DFT results

half-Heusler LiZnAs (F4̄3m, no. 216) | AMSET without the carriers' screening of phonons (r2SCAN's bands fitted to HSE06's, with spin-orbit coupling) | relative contribution of polar optical phonons to hole scattering in the pure crystal at 600 K: 93 % | p-type power factor anisotropy at 600 K (AMSET, best-axis peak over worst-axis value at the same doping): 1.0 | peak thermoelectric power factor (PF) for holes along the most favorable axis calculated with AMSET at 600 K: 25.2 μW/(cm K²) | AMSET-predicted p-type electrical conductivity at a carrier density of 10¹⁹ cm⁻³ and T = 600 K: 66 S/cm | hole mobility at p = 10¹⁹ cm⁻³ and 600 K (AMSET): 41 cm2/V·s
Li₂PdO₂ (Immm, no. 71) | AMSET without the carriers' screening of phonons (r2SCAN's bands fitted to HSE06's, with spin-orbit coupling) | relative contribution of polar optical phonons to hole scattering in the pure crystal at 600 K: 97 % | p-type power factor anisotropy at 600 K (AMSET, best-axis peak over worst-axis value at the same doping): 3.9 | peak thermoelectric power factor (PF) for holes along the most favorable axis calculated with AMSET at 600 K: 13.4 μW/(cm K²) | AMSET-predicted p-type electrical conductivity at a carrier density of 10¹⁹ cm⁻³ and T = 600 K: 5 S/cm | hole mobility at p = 10¹⁹ cm⁻³ and 600 K (AMSET): 3 cm2/V·s
ternary skutterudite Ge₃Ir₂S₃ | AMSET without the carriers' screening of phonons (r2SCAN's bands fitted to HSE06's, with spin-orbit coupling) | relative contribution of polar optical phonons to hole scattering in the pure crystal at 600 K: 98 % | p-type power factor anisotropy at 600 K (AMSET, best-axis peak over worst-axis value at the same doping): 1.1 | peak thermoelectric power factor (PF) for holes along the most favorable axis calculated with AMSET at 600 K: 9.5 μW/(cm K²) | AMSET-predicted p-type electrical conductivity at a carrier density of 10¹⁹ cm⁻³ and T = 600 K: 173 S/cm | hole mobility at p = 10¹⁹ cm⁻³ and 600 K (AMSET): 108 cm2/V·s
La2MgNiO6 (R-3) | AMSET without the carriers' screening of phonons (r2SCAN's bands fitted to HSE06's, with spin-orbit coupling) | relative contribution of polar optical phonons to hole scattering in the pure crystal at 600 K: 99 % | p-type power factor anisotropy at 600 K (AMSET, best-axis peak over worst-axis value at the same doping): 1.5 | peak thermoelectric power factor (PF) for holes along the most favorable axis calculated with AMSET at 600 K: 5.6 μW/(cm K²) | AMSET-predicted p-type electrical conductivity at a carrier density of 10¹⁹ cm⁻³ and T = 600 K: 2 S/cm | hole mobility at p = 10¹⁹ cm⁻³ and 600 K (AMSET): 1 cm2/V·s
AsSe₂ (P2₁, no. 4), temperature: 600, bands: hse06, carriers: holes, doping: 19 | AMSET without the carriers' screening of phonons (r2SCAN's bands fitted to HSE06's, with spin-orbit coupling) | relative contribution of polar optical phonons to hole scattering in the pure crystal at 600 K: 82 % | intrinsic hole–polar-phonon scattering rate at 600 K: 139.0 per ps | AMSET-predicted p-type electrical conductivity at a carrier density of 10¹⁹ cm⁻³ and T = 600 K: 13 S/cm | p-type Seebeck coefficient S (10¹⁹ cm⁻³, 600 K, AMSET): 500 μV K⁻¹
Sr3GeBr2 (Immm) | AMSET without the carriers' screening of phonons (r2SCAN's bands fitted to HSE06's, with spin-orbit coupling) | relative contribution of polar optical phonons to hole scattering in the pure crystal at 600 K: 93 % | p-type power factor anisotropy at 600 K (AMSET, best-axis peak over worst-axis value at the same doping): 156.4 | peak thermoelectric power factor (PF) for holes along the most favorable axis calculated with AMSET at 600 K: 14.1 μW/(cm K²) | AMSET-predicted p-type electrical conductivity at a carrier density of 10¹⁹ cm⁻³ and T = 600 K: 14 S/cm | hole mobility at p = 10¹⁹ cm⁻³ and 600 K (AMSET): 8 cm2/V·s
Pb2SeS (R-3m) | AMSET without the carriers' screening of phonons (r2SCAN's bands fitted to HSE06's, with spin-orbit coupling) | relative contribution of polar optical phonons to hole scattering in the pure crystal at 600 K: 98 % | p-type power factor anisotropy at 600 K (AMSET, best-axis peak over worst-axis value at the same doping): 1.0 | peak thermoelectric power factor (PF) for holes along the most favorable axis calculated with AMSET at 600 K: 10.8 μW/(cm K²) | AMSET-predicted p-type electrical conductivity at a carrier density of 10¹⁹ cm⁻³ and T = 600 K: 167 S/cm | hole mobility at p = 10¹⁹ cm⁻³ and 600 K (AMSET): 104 cm2/V·s
monoclinic Cu₂SiS₃ | AMSET without the carriers' screening of phonons (r2SCAN's bands fitted to HSE06's, with spin-orbit coupling) | relative contribution of polar optical phonons to hole scattering in the pure crystal at 600 K: 92 % | p-type power factor anisotropy at 600 K (AMSET, best-axis peak over worst-axis value at the same doping): 2.9 | peak thermoelectric power factor (PF) for holes along the most favorable axis calculated with AMSET at 600 K: 32.0 μW/(cm K²) | AMSET-predicted p-type electrical conductivity at a carrier density of 10¹⁹ cm⁻³ and T = 600 K: 16 S/cm | hole mobility at p = 10¹⁹ cm⁻³ and 600 K (AMSET): 10 cm2/V·s
Rb₄P₂Se₉ (C2/c, no. 15) | AMSET without the carriers' screening of phonons (r2SCAN's bands fitted to HSE06's, with spin-orbit coupling) | relative contribution of polar optical phonons to hole scattering in the pure crystal at 600 K: 97 % | p-type power factor anisotropy at 600 K (AMSET, best-axis peak over worst-axis value at the same doping): 2.6 | peak thermoelectric power factor (PF) for holes along the most favorable axis calculated with AMSET at 600 K: 0.4 μW/(cm K²) | AMSET-predicted p-type electrical conductivity at a carrier density of 10¹⁹ cm⁻³ and T = 600 K: 0.00 S/cm | hole mobility at p = 10¹⁹ cm⁻³ and 600 K (AMSET): 0.0 cm2/V·s
Mg₂CdTe₃ (Cc, no. 9) | AMSET without the carriers' screening of phonons (r2SCAN's bands fitted to HSE06's, with spin-orbit coupling) | relative contribution of polar optical phonons to hole scattering in the pure crystal at 600 K: 93 % | p-type power factor anisotropy at 600 K (AMSET, best-axis peak over worst-axis value at the same doping): 1.2 | peak thermoelectric power factor (PF) for holes along the most favorable axis calculated with AMSET at 600 K: 9.3 μW/(cm K²) | AMSET-predicted p-type electrical conductivity at a carrier density of 10¹⁹ cm⁻³ and T = 600 K: 16 S/cm | hole mobility at p = 10¹⁹ cm⁻³ and 600 K (AMSET): 10 cm2/V·s
Mg₄Se₃S (R3m, no. 160) | AMSET without the carriers' screening of phonons (r2SCAN's bands fitted to HSE06's, with spin-orbit coupling) | relative contribution of polar optical phonons to hole scattering in the pure crystal at 600 K: 83 % | p-type power factor anisotropy at 600 K (AMSET, best-axis peak over worst-axis value at the same doping): 3.7 | peak thermoelectric power factor (PF) for holes along the most favorable axis calculated with AMSET at 600 K: 5.8 μW/(cm K²) | AMSET-predicted p-type electrical conductivity at a carrier density of 10¹⁹ cm⁻³ and T = 600 K: 4 S/cm | hole mobility at p = 10¹⁹ cm⁻³ and 600 K (AMSET): 2 cm2/V·s
CdSbS₂Br (C2/m, no. 12) | AMSET without the carriers' screening of phonons (r2SCAN's bands fitted to HSE06's, with spin-orbit coupling) | relative contribution of polar optical phonons to hole scattering in the pure crystal at 600 K: 96 % | p-type power factor anisotropy at 600 K (AMSET, best-axis peak over worst-axis value at the same doping): 9.4 | peak thermoelectric power factor (PF) for holes along the most favorable axis calculated with AMSET at 600 K: 8.8 μW/(cm K²) | AMSET-predicted p-type electrical conductivity at a carrier density of 10¹⁹ cm⁻³ and T = 600 K: 3 S/cm | hole mobility at p = 10¹⁹ cm⁻³ and 600 K (AMSET): 2 cm2/V·s